{"compound": "ScZr3N", "space_group": "Pm-3m", "method": "r²SCAN", "mean energy of a set of vacancies [eV]": 2.47}
{"compound": "YCo3Ga2", "space_group": "P6/mmm", "method": "r²SCAN", "mean energy of a set of vacancies [eV]": 1.01}
{"compound": "GdPd2Al3", "space_group": "P6/mmm", "method": "r²SCAN", "mean energy of a set of vacancies [eV]": 1.72}
{"compound": "La2AlGe3", "space_group": "Imm2", "method": "r²SCAN", "mean energy of a set of vacancies [eV]": 0.41}